With r²SCAN, we obtain for ZrPdAl (P6_3/mmc, no. 194) an average QTAIM atomic volume of Zr of 14.9 Å³, an average QTAIM atomic volume of Pd of 24.8 Å³ and an average QTAIM atomic volume of Al of 11.8 Å³.

With r²SCAN, we obtain for Mn2HfS4 (P4122) an average QTAIM atomic volume of Mn of 12.8 Å³, an average QTAIM atomic volume of Hf of 12.2 Å³ and an average QTAIM atomic volume of S of 26.9 Å³.

Calculations on Mg6Ag5Al (Immm, no. 71) with r²SCAN yield an average QTAIM atomic volume of Mg of 6.3 Å³, an average QTAIM atomic volume of Ag of 30.2 Å³ and an average QTAIM atomic volume of Al of 29.3 Å³.

With r²SCAN, we obtain for Sr2CuInO3S (P4/nmm) an average QTAIM atomic volume of Sr of 17.4 Å³, an average QTAIM atomic volume of Cu of 13.3 Å³, an average QTAIM atomic volume of In of 11.8 Å³, an average QTAIM atomic volume of O of 15.3 Å³ and an average QTAIM atomic volume of S of 24.1 Å³.

With r²SCAN, we obtain for GdSi (Pnma, no. 62) an average QTAIM atomic volume of Gd of 19.6 Å³ and an average QTAIM atomic volume of Si of 25.1 Å³.

Calculations on RuIr3Ga4 (Pmmm, no. 47) with r²SCAN yield an average QTAIM atomic volume of Ru of 16.0 Å³, an average QTAIM atomic volume of Ir of 18.0 Å³ and an average QTAIM atomic volume of Ga of 9.9 Å³.

With r²SCAN, we obtain for InHfSbO6 (P-31c, no. 163) an average QTAIM atomic volume of In of 12.1 Å³, an average QTAIM atomic volume of Hf of 9.9 Å³, an average QTAIM atomic volume of Sb of 8.9 Å³ and an average QTAIM atomic volume of O of 13.4 Å³.

With r²SCAN, we obtain for Rb3GaO3 (C2/m) an average QTAIM atomic volume of Rb of 25.3 Å³, an average QTAIM atomic volume of Ga of 9.8 Å³ and an average QTAIM atomic volume of O of 18.2 Å³.

Calculations on MgPd6Sb (P4/mmm, no. 123) with r²SCAN yield an average QTAIM atomic volume of Mg of 5.5 Å³, an average QTAIM atomic volume of Pd of 17.2 Å³ and an average QTAIM atomic volume of Sb of 16.6 Å³.

With r²SCAN, we obtain for Zr6AlSn (P-6m2, no. 187) an average QTAIM atomic volume of Zr of 20.1 Å³, an average QTAIM atomic volume of Al of 23.9 Å³ and an average QTAIM atomic volume of Sn of 29.3 Å³.

With r2SCAN+rVV10, we obtain for Ba3Au2Bi2 (C2/m, no. 12) an average QTAIM atomic volume of Ba of 29.5 Å³, an average QTAIM atomic volume of Au of 31.6 Å³ and an average QTAIM atomic volume of Bi of 47.3 Å³.

With r2SCAN+rVV10, we obtain for AgHgInBr4 (C2/m, no. 12) an average QTAIM atomic volume of Ag of 22.2 Å³, an average QTAIM atomic volume of Hg of 30.8 Å³, an average QTAIM atomic volume of In of 18.8 Å³ and an average QTAIM atomic volume of Br of 36.1 Å³.

Calculations on C22H18O8Zn (C2, no. 5) with r2SCAN+rVV10 yield an average QTAIM atomic volume of Zn of 10.2 Å³, an average QTAIM atomic volume of H of 5.0 Å³, an average QTAIM atomic volume of C of 10.1 Å³ and an average QTAIM atomic volume of O of 16.2 Å³.

Calculations on Zr6InAl (Pm-3, no. 200) with r²SCAN yield an average QTAIM atomic volume of Zr of 20.1 Å³, an average QTAIM atomic volume of In of 28.8 Å³ and an average QTAIM atomic volume of Al of 26.0 Å³.

With r²SCAN, we obtain for CuIn2S3Cl (R-3m, no. 166) an average QTAIM atomic volume of Cu of 15.1 Å³, an average QTAIM atomic volume of In of 15.1 Å³, an average QTAIM atomic volume of S of 26.2 Å³ and an average QTAIM atomic volume of Cl of 27.9 Å³.

Calculations on Ac5Bi2O10Cl (C2/m, no. 12) with r²SCAN yield an average QTAIM atomic volume of Bi of 21.6 Å³, an average QTAIM atomic volume of Ac of 22.9 Å³, an average QTAIM atomic volume of O of 16.3 Å³ and an average QTAIM atomic volume of Cl of 31.4 Å³.